DFT results

When pyrrole adsorbed on bare Si(100), with buckled dimers (p(2×2)) (coverage 0.85 per nm², intact) is calculated with r2SCAN+rVV10, the VL shift upon adsorption is -0.61 eV.